DFT results

1. monoclinic Co3ScBa [#12]: DFT-r2SCAN (remark: the magnetic order is undecided) net magnetic moment μ 0.79 μB per atom
2. TiMo2Te4 [C2/m]: r2SCAN+rVV10 net magnetic moment μ 0.00 μB per atom
3. triclinic Ag2TeO2 [#2]: r2SCAN+rVV10 net magnetic moment μ 0.00 μB per atom
4. InPa2S6 [P-3]: r2SCAN+rVV10 net magnetic moment μ 0.00 μB per atom
5. orthorhombic PaYCeO6 [#44]: DFT-r2SCAN net magnetic moment μ 0.00 μB per atom
6. triclinic Pd3Ru2Sb5 [#2]: r2SCAN+rVV10 net magnetic moment μ 0.00 μB per atom
7. Sn2O [C2]: r2SCAN+rVV10 net magnetic moment μ 0.00 μB per atom
8. monoclinic WCu2S7 [#4]: r2SCAN+D4 net magnetic moment μ 0.00 μB per atom
9. monoclinic Cu2MgSnS4 (copper magnesium tin sulfide) [#6]: r2SCAN+rVV10 net magnetic moment μ 0.00 μB per atom
10. orthorhombic Cu3Y2 [#64]: DFT-r2SCAN net magnetic moment μ 0.00 μB per atom
11. tetragonal Cd3Hg2Se5 [#119]: r2SCAN+rVV10 net magnetic moment μ 0.00 μB per atom
12. Cs2Ag4CdFe6F26 [Cm]: DFT-r2SCAN net magnetic moment μ 0.00 μB per atom
13. rhombohedral GaHoBr6 [#166]: r2SCAN+rVV10 (remark: 4f moments left out) net magnetic moment μ 0.00 μB per atom
14. HfCo2 [P63/mmc]: DFT-r2SCAN net magnetic moment μ 0.76 μB per atom
15. monoclinic YFeO6As [#11]: r2SCAN+U+rVV10 net magnetic moment μ 0.00 μB per atom
16. monoclinic GaSc2B2 [#12]: DFT-r2SCAN net magnetic moment μ 0.00 μB per atom